Computed values

Sc6NbO12 (space group R-3) / r2SCAN / mean Bader charge (Sc): 2.11 e / mean Bader charge (Nb): 2.90 e / mean Bader charge (O): -1.30 e
hexagonal AlGaTi₆ (space group P6̄m2) / r2SCAN / mean Bader charge (Ti): 0.51 e / mean Bader charge (Ga): -1.64 e / mean Bader charge (Al): -1.40 e
Y2FePtC (space group P4/mmm) / r2SCAN / mean Bader charge (Y): 1.78 e / mean Bader charge (Fe): 0.17 e / mean Bader charge (Pt): -1.88 e / mean Bader charge (C): -1.84 e
orthorhombic AgCaZn (space group Pnma) / r2SCAN / mean Bader charge (Ca): 1.38 e / mean Bader charge (Ag): -1.01 e / mean Bader charge (Zn): -0.37 e
tetragonal PdRh₃Zn₄ (space group I4/mmm) / r2SCAN / mean Bader charge (Rh): -0.48 e / mean Bader charge (Pd): -0.44 e / mean Bader charge (Zn): 0.47 e
monoclinic C₂₀H₂₈Na₂O₂₆Zn (space group C2/m) / r2SCAN+rVV10 / mean Bader charge (Na): 0.91 e / mean Bader charge (Zn): 1.46 e / mean Bader charge (H): 0.57 e / mean Bader charge (C): 0.68 e / mean Bader charge (O): -1.26 e
rhombohedral Ag₃As₂KRb₂ (space group R3̄m) / r2SCAN+rVV10 / mean Bader charge (Rb): 0.73 e / mean Bader charge (K): 0.81 e / mean Bader charge (Ag): -0.13 e / mean Bader charge (As): -0.93 e
Sr3LaMnCrO8 (space group Amm2) / r2SCAN+U / mean Bader charge (Sr): 1.59 e / mean Bader charge (La): 2.10 e / mean Bader charge (Mn): 1.99 e / mean Bader charge (Cr): 1.85 e / mean Bader charge (O): -1.34 e
hexagonal Al₃CoCuHf₃Ir (space group P6̄) / r2SCAN / mean Bader charge (Hf): 1.54 e / mean Bader charge (Co): -1.94 e / mean Bader charge (Ir): -3.12 e / mean Bader charge (Cu): -2.68 e / mean Bader charge (Al): 1.04 e
tetragonal As₃Ca₂CuPd₄ (space group P4̄m2) / r2SCAN / mean Bader charge (Ca): 1.46 e / mean Bader charge (Pd): -0.46 e / mean Bader charge (Cu): 0.08 e / mean Bader charge (As): -0.38 e
LaPdAuGa2 (space group P4/nmm) / r2SCAN / mean Bader charge (La): 1.64 e / mean Bader charge (Pd): -0.81 e / mean Bader charge (Au): -1.36 e / mean Bader charge (Ga): 0.26 e
trigonal HLaPdSb (space group P3m1) / r2SCAN / mean Bader charge (La): 1.65 e / mean Bader charge (Pd): -0.65 e / mean Bader charge (Sb): -0.66 e / mean Bader charge (H): -0.34 e
tetragonal CoGaRhS₄ (space group P4₁22) / r2SCAN / mean Bader charge (Co): 0.81 e / mean Bader charge (Ga): 1.19 e / mean Bader charge (Rh): 0.63 e / mean Bader charge (S): -0.66 e
rhombohedral CeCs₄La₃Te₈ (space group R3̄m) / r2SCAN+rVV10 / mean Bader charge (Cs): 0.76 e / mean Bader charge (La): 1.77 e / mean Bader charge (Ce): 1.73 e / mean Bader charge (Te): -1.26 e
monoclinic Cu₂K₂NpS₄ (space group C2/m) / r2SCAN / mean Bader charge (K): 0.82 e / mean Bader charge (Cu): 0.47 e / mean Bader charge (Np): 1.97 e / mean Bader charge (S): -1.13 e
tetragonal Mo₃RuV₄ (space group P4/mmm) / r2SCAN / mean Bader charge (V): 0.78 e / mean Bader charge (Mo): -0.55 e / mean Bader charge (Ru): -1.44 e
hexagonal BaCa₆Sr (space group P6̄m2) / r2SCAN / mean Bader charge (Ba): 0.55 e / mean Bader charge (Sr): 0.93 e / mean Bader charge (Ca): -0.25 e
BaHgGa2Cl8 (space group R-3) / r2SCAN+rVV10 / mean Bader charge (Ba): 1.66 e / mean Bader charge (Hg): 0.02 e / mean Bader charge (Ga): 1.66 e / mean Bader charge (Cl): -0.63 e
monoclinic As₂Cd (space group P2₁/c) / r2SCAN+rVV10 / mean Bader charge (Cd): 0.55 e / mean Bader charge (As): -0.27 e
orthorhombic PdTaTe₅ (space group Cmcm) / r2SCAN+rVV10 / mean Bader charge (Pd): -0.20 e / mean Bader charge (Ta): 1.40 e / mean Bader charge (Te): -0.24 e
monoclinic Mg₉SrZn₃ (space group C2/m) / r2SCAN / mean Bader charge (Sr): 1.22 e / mean Bader charge (Mg): 0.94 e / mean Bader charge (Zn): -3.04 e
Y2Co (space group C2/m) / r2SCAN / mean Bader charge (Y): 1.06 e / mean Bader charge (Co): -2.12 e
Ta4CuB (space group P4/mcc) / r2SCAN / mean Bader charge (Ta): 0.64 e / mean Bader charge (Cu): -1.03 e / mean Bader charge (B): -1.54 e
Na3Sr3AlP4 (space group P63mc) / r2SCAN+rVV10 / mean Bader charge (Na): 0.81 e / mean Bader charge (Sr): 1.40 e / mean Bader charge (Al): 2.06 e / mean Bader charge (P): -2.17 e
orthorhombic YZn₄ (space group Cmcm) / r2SCAN / mean Bader charge (Y): 1.71 e / mean Bader charge (Zn): -0.43 e
monoclinic C₈H₃F₂MnO₅ (space group P2₁/c) / r2SCAN+rVV10 / mean Bader charge (Mn): 1.10 e / mean Bader charge (H): 0.07 e / mean Bader charge (C): 0.75 e / mean Bader charge (O): -1.18 e / mean Bader charge (F): -0.68 e
tetragonal Al₂CoMn (space group I4/mmm) / r2SCAN / mean Bader charge (Mn): -0.70 e / mean Bader charge (Co): -2.14 e / mean Bader charge (Al): 1.42 e
FeTiIrO6 (space group P-31c) / r2SCAN+U / mean Bader charge (Fe): 1.99 e / mean Bader charge (Ti): 2.37 e / mean Bader charge (Ir): 2.00 e / mean Bader charge (O): -1.06 e
LaYIn6 (space group P-6m2) / r2SCAN / mean Bader charge (La): 1.27 e / mean Bader charge (Y): 1.53 e / mean Bader charge (In): -0.47 e
trigonal Mg₅MnSb₄ (space group P3m1) / r2SCAN+rVV10 / mean Bader charge (Mg): 1.58 e / mean Bader charge (Mn): 0.70 e / mean Bader charge (Sb): -2.15 e
monoclinic C₁₂H₁₂F₈I₂N₂ (space group P2₁/c) / r2SCAN+rVV10 / mean Bader charge (C): 0.59 e / mean Bader charge (H): 0.04 e / mean Bader charge (N): -1.34 e / mean Bader charge (I): 0.23 e / mean Bader charge (F): -0.67 e
monoclinic C₁₂H₁₄N₂O₂S (space group P2₁) / r2SCAN+rVV10 / mean Bader charge (C): 0.26 e / mean Bader charge (H): 0.13 e / mean Bader charge (O): -1.14 e / mean Bader charge (N): -1.26 e / mean Bader charge (S): -0.08 e